Calculated properties

According to LDA, wurtzite AlN alloyed with Zn and Ge at 12.5% and 12.5% of the cation sites, respectively (zero pressure, one Al₃₆Zn₆Ge₆N₄₈ SQS) (remark: not checked against measurements) has a lattice constant a of 3.105 Å and a unit-cell edge c of 5.007 Å. According to HSE06-D3(BJ)//r²SCAN+rVV10, the etch step (*Ge)(*GeH)(*Si)SiH + H2O(g) → (*Ge)(*GeH)(*Si)Si(OH) + H2(g) (H2O replacing H) on Si0.5Ge0.5(100)-(2×1), with one H on each dimer atom (at a site where one Si atom starts bonded to H at 1.49, Si at 2.36, Ge at 2.40, Ge at 2.45 Å, 1.22 nm² cell) (remark: r2SCAN+rVV10 missed its lab check on barriers; one random arrangement of the alloy) has a forward activation barrier starting from the adsorbed reactant of 1.64 eV, an E_TS − E_separated reactants of 1.41 eV, a backward barrier from the adsorbed product state of 2.00 eV and an overall activation energy with desorption included, taken as the largest climb from any state to a later one of 1.64 eV. According to B2GP-PLYP-D3(BJ)//ωB97X-D3(BJ), the gas-phase ion-pair formation e⁻ + Rh(Me-amd)(CO)2 → Rh(CO)2⁺ + Me-amd⁻ + e⁻ (Me-amd: N,N'-dimethylacetamidinato) (remark: not checked against measurements; a ground state's spin is unsure) has a thermodynamic threshold energy at 0 K of 10.35 eV. At the rev-vdW-DF2 level, an adlayer of Me-amd on Al/Rh-terminated RhAl(110) (1.77 nm² cell, Me-amd: N,N'-dimethylacetamidinate) shows an electron work function at a surface coverage of 2.3 nm⁻² of 2.98 eV, a mean Bader charge per adsorbate at 2.3 per nm² of -0.73 e, an electron work function at a surface coverage of 2.8 nm⁻² of 2.69 eV, a mean Bader charge per adsorbate at 2.8 per nm² of -0.74 e, an electron work function at a surface coverage of 3.4 nm⁻² of 2.64 eV and a mean Bader charge per adsorbate at 3.4 per nm² of -0.73 e.